Calculated properties

[r2SCAN meta-GGA] CsKO (space group C2/m): DOS effective mass of electrons mde = 0.42 m0, m*e along the lightest axis = 0.38 m0, electron effective mass in the heaviest direction = 0.47 m0, interband spacing to the next-higher band at the electron band edge = 2.02 eV, hole density-of-states effective mass = 14.58 m0, hole effective mass in the lightest direction = 3.97 m0
[r2SCAN meta-GGA] ilmenite NaSbO₃ (space group R3̄): DOS effective mass of electrons mde = 0.42 m0, m*e along the lightest axis = 0.37 m0, electron effective mass in the heaviest direction = 0.57 m0, interband spacing to the next-higher band at the electron band edge = 3.31 eV, hole density-of-states effective mass = 20.85 m0, hole effective mass in the lightest direction = 9.17 m0
[r2SCAN+rVV10] Lu₄N₂Se₃ (space group C2/m): DOS effective mass of electrons mde = 1.62 m0, m*e along the lightest axis = 0.34 m0, electron effective mass in the heaviest direction = 4.12 m0, interband spacing to the next-higher band at the electron band edge = 1.58 eV, hole density-of-states effective mass = 1.07 m0, hole effective mass in the lightest direction = 0.30 m0
[r2SCAN+rVV10] Sr₂GaNbO₆ (space group C2/m): DOS effective mass of electrons mde = 4.14 m0, m*e along the lightest axis = 1.45 m0, electron effective mass in the heaviest direction = 3.91 m0, interband spacing to the next-higher band at the electron band edge = 0.04 eV, hole density-of-states effective mass = 5.26 m0, hole effective mass in the lightest direction = 1.39 m0
[r2SCAN meta-GGA] LiZn₂O(BO₃) (space group Pc): DOS effective mass of electrons mde = 0.43 m0, m*e along the lightest axis = 0.39 m0, electron effective mass in the heaviest direction = 0.49 m0, interband spacing to the next-higher band at the electron band edge = 3.50 eV, hole density-of-states effective mass = 2.64 m0, hole effective mass in the lightest direction = 0.89 m0
[r2SCAN+rVV10] NaBaSb (space group P6̄2m): DOS effective mass of electrons mde = 0.46 m0, m*e along the lightest axis = 0.17 m0, electron effective mass in the heaviest direction = 0.85 m0, interband spacing to the next-higher band at the electron band edge = 0.50 eV, hole density-of-states effective mass = 0.46 m0, hole effective mass in the lightest direction = 0.16 m0
[r2SCAN meta-GGA] Mg₂GaSbO₆ (space group R3): DOS effective mass of electrons mde = 0.36 m0, m*e along the lightest axis = 0.34 m0, electron effective mass in the heaviest direction = 0.38 m0, interband spacing to the next-higher band at the electron band edge = 4.51 eV, hole density-of-states effective mass = 9.43 m0, hole effective mass in the lightest direction = 3.02 m0
[r2SCAN+rVV10] LaPS (space group P2₁/m): DOS effective mass of electrons mde = 0.36 m0, m*e along the lightest axis = 0.35 m0, electron effective mass in the heaviest direction = 0.40 m0, interband spacing to the next-higher band at the electron band edge = 1.04 eV, hole density-of-states effective mass = 2.61 m0, hole effective mass in the lightest direction = 1.59 m0
[r2SCAN+rVV10] 2H-SnS2 (space group P-3m1): DOS effective mass of electrons mde = 1.73 m0, m*e along the lightest axis = 0.37 m0, electron effective mass in the heaviest direction = 0.93 m0, interband spacing to the next-higher band at the electron band edge = 3.42 eV, hole density-of-states effective mass = 5.68 m0, hole effective mass in the lightest direction = 0.49 m0
[r2SCAN+rVV10] Y₂GeI₂ (space group R3̄m): DOS effective mass of electrons mde = 1.93 m0, m*e along the lightest axis = 0.26 m0, electron effective mass in the heaviest direction = 10.71 m0, interband spacing to the next-higher band at the electron band edge = 2.44 eV, hole density-of-states effective mass = 1.96 m0, hole effective mass in the lightest direction = 0.64 m0
[r2SCAN+rVV10] wurtzite MgTe: DOS effective mass of electrons mde = 0.19 m0, m*e along the lightest axis = 0.19 m0, electron effective mass in the heaviest direction = 0.21 m0, interband spacing to the next-higher band at the electron band edge = 0.43 eV, hole density-of-states effective mass = 2.82 m0, hole effective mass in the lightest direction = 1.24 m0
[r2SCAN meta-GGA] Li₁₁BiO₇ (space group C2/c): DOS effective mass of electrons mde = 0.68 m0, m*e along the lightest axis = 0.17 m0, interband spacing to the next-higher band at the electron band edge = 0.31 eV, hole density-of-states effective mass = 4.60 m0, hole effective mass in the lightest direction = 3.38 m0, VB1–VB2 splitting at the VBM = 0.04 eV
[r2SCAN+rVV10] Mn₃As₂ (space group P4₂/nmc): DOS effective mass of electrons mde = 3.95 m0, m*e along the lightest axis = 1.89 m0, electron effective mass in the heaviest direction = 3.51 m0, interband spacing to the next-higher band at the electron band edge = 0.00 eV, hole density-of-states effective mass = 2.48 m0, hole effective mass in the lightest direction = 0.45 m0
[r2SCAN+rVV10] half-Heusler ZrIrAs (space group F4̄3m): DOS effective mass of electrons mde = 0.13 m0, m*e along the lightest axis = 0.15 m0, electron effective mass in the heaviest direction = 0.15 m0, interband spacing to the next-higher band at the electron band edge = 2.14 eV, hole density-of-states effective mass = 1.89 m0, hole effective mass in the lightest direction = 0.50 m0
[r2SCAN+rVV10] KAcSiSe₄ (space group P2₁): DOS effective mass of electrons mde = 1.20 m0, m*e along the lightest axis = 0.48 m0, electron effective mass in the heaviest direction = 4.45 m0, interband spacing to the next-higher band at the electron band edge = 0.49 eV, hole density-of-states effective mass = 2.61 m0, hole effective mass in the lightest direction = 0.22 m0
[r2SCAN+rVV10] Ba2BiI (space group R-3m): DOS effective mass of electrons mde = 0.98 m0, m*e along the lightest axis = 0.37 m0, electron effective mass in the heaviest direction = 0.41 m0, interband spacing to the next-higher band at the electron band edge = 1.96 eV, hole density-of-states effective mass = 3.72 m0, hole effective mass in the lightest direction = 1.62 m0
[r2SCAN meta-GGA] GeSb2O6 (space group P312): DOS effective mass of electrons mde = 0.42 m0, m*e along the lightest axis = 0.39 m0, electron effective mass in the heaviest direction = 0.54 m0, interband spacing to the next-higher band at the electron band edge = 1.72 eV, hole density-of-states effective mass = 0.89 m0, hole effective mass in the lightest direction = 0.45 m0
[r2SCAN meta-GGA] RbBi₂F₇ (space group Cmm2): DOS effective mass of electrons mde = 0.89 m0, m*e along the lightest axis = 0.57 m0, electron effective mass in the heaviest direction = 1.16 m0, interband spacing to the next-higher band at the electron band edge = 1.66 eV, hole density-of-states effective mass = 2.91 m0, hole effective mass in the lightest direction = 1.11 m0
[r2SCAN+D4] AgI (space group P3̄m1): DOS effective mass of electrons mde = 0.27 m0, closest approach in energy of the next band to the lowest conduction band in the vicinity of the CBM = 1.87 eV, m*e along the lightest axis = 0.21 m0, electron effective mass in the heaviest direction = 0.31 m0, interband spacing to the next-higher band at the electron band edge = 1.94 eV, hole density-of-states effective mass = 3.89 m0 [measured: AgI (phase not stated): electron mass = 0.53 m_e (weighted average over directions)]
[r2SCAN meta-GGA] delafossite CuGaO2 (space group R-3m): DOS effective mass of electrons mde = 0.50 m0, m*e along the lightest axis = 0.409 m0, electron effective mass in the heaviest direction = 0.564 m0, interband spacing to the next-higher band at the electron band edge = 4.18 eV, hole density-of-states effective mass = 14.44 m0, hole effective mass in the lightest direction = 1.65 m0
[r2SCAN meta-GGA] InGaS3 (space group R3m): DOS effective mass of electrons mde = 0.20 m0, m*e along the lightest axis = 0.18 m0, electron effective mass in the heaviest direction = 0.29 m0, interband spacing to the next-higher band at the electron band edge = 2.18 eV, valence-band density-of-states effective mass in r2SCAN = 7.19 m0, hole effective mass in the lightest direction = 1.17 m0
[r2SCAN meta-GGA] RbLiO (space group P63/mmc): DOS effective mass of electrons mde = 0.39 m0, m*e along the lightest axis = 0.40 m0, electron effective mass in the heaviest direction = 0.41 m0, interband spacing to the next-higher band at the electron band edge = 1.56 eV, hole density-of-states effective mass = 4.99 m0, hole effective mass in the lightest direction = 2.18 m0
[r2SCAN+rVV10] 2H-LiNbS₂: DOS effective mass of electrons mde = 1.98 m0, m*e along the lightest axis = 0.48 m0, electron effective mass in the heaviest direction = 0.70 m0, interband spacing to the next-higher band at the electron band edge = 0.74 eV, hole density-of-states effective mass = 0.57 m0, hole effective mass in the lightest direction = 0.55 m0
[r2SCAN meta-GGA] BaPbSi₂O₆ (space group Cmcm): DOS effective mass of electrons mde = 1.50 m0, m*e along the lightest axis = 0.64 m0, electron effective mass in the heaviest direction = 2.04 m0, interband spacing to the next-higher band at the electron band edge = 0.58 eV, hole density-of-states effective mass = 8.11 m0, hole effective mass in the lightest direction = 1.37 m0
[r2SCAN+rVV10] ZnIn2SeS2 (space group P3m1): DOS effective mass of electrons mde = 0.15 m0, m*e along the lightest axis = 0.12 m0, electron effective mass in the heaviest direction = 0.18 m0, interband spacing to the next-higher band at the electron band edge = 1.54 eV, hole density-of-states effective mass = 2.26 m0, hole effective mass in the lightest direction = 0.47 m0
[r2SCAN+D4] Zn₂SeCl₂ (space group I4̄m2): DOS effective mass of electrons mde = 0.31 m0, closest approach in energy of the next band to the lowest conduction band in the vicinity of the CBM = 0.39 eV, m*e along the lightest axis = 0.23 m0, electron effective mass in the heaviest direction = 0.80 m0, interband spacing to the next-higher band at the electron band edge = 0.68 eV, hole density-of-states effective mass = 3.02 m0
[r2SCAN+rVV10] GaTeBr (space group Pnnm): DOS effective mass of electrons mde = 1.22 m0, m*e along the lightest axis = 0.22 m0, electron effective mass in the heaviest direction = 2.36 m0, interband spacing to the next-higher band at the electron band edge = 0.20 eV, hole density-of-states effective mass = 0.96 m0, hole effective mass in the lightest direction = 0.41 m0
[r2SCAN+rVV10] LiLuNiSn (space group F-43m): DOS effective mass of electrons mde = 4.20 m0, m*e along the lightest axis = 0.73 m0, electron effective mass in the heaviest direction = 0.73 m0, interband spacing to the next-higher band at the electron band edge = 1.91 eV, hole density-of-states effective mass = 1.69 m0, hole effective mass in the lightest direction = 0.30 m0
[r2SCAN+D4] WS₄ (space group C2): DOS effective mass of electrons mde = 1.65 m0, closest approach in energy of the next band to the lowest conduction band in the vicinity of the CBM = 0.00 eV, m*e along the lightest axis = 0.30 m0, interband spacing to the next-higher band at the electron band edge = 0.00 eV, hole density-of-states effective mass = 1.90 m0, minimum energy spacing between the highest and second-highest valence bands near the band edge = 0.29 eV
[r2SCAN meta-GGA] BaSnN2 (space group R-3m): DOS effective mass of electrons mde = 1.15 m0, m*e along the lightest axis = 0.44 m0, electron effective mass in the heaviest direction = 0.61 m0, interband spacing to the next-higher band at the electron band edge = 1.93 eV, hole density-of-states effective mass = 7.85 m0, hole effective mass in the lightest direction = 0.50 m0
[r2SCAN+rVV10] CsCaICl₂ (space group Cmcm): DOS effective mass of electrons mde = 0.98 m0, m*e along the lightest axis = 0.43 m0, electron effective mass in the heaviest direction = 1.68 m0, interband spacing to the next-higher band at the electron band edge = 0.30 eV, hole density-of-states effective mass = 3.15 m0, hole effective mass in the lightest direction = 0.40 m0
[r2SCAN meta-GGA] normal spinel Mg₂SnO₄: DOS effective mass of electrons mde = 0.31 m0, m*e along the lightest axis = 0.32 m0, electron effective mass in the heaviest direction = 0.32 m0, interband spacing to the next-higher band at the electron band edge = 2.12 eV, hole density-of-states effective mass = 7.87 m0, hole effective mass in the lightest direction = 2.37 m0